Simulation summary

Calculations on a sheet of YCI (space group C2/m) (thickness 1 layer) with rev-vdW-DF2 yield a cleavage energy of 0.3 J/m².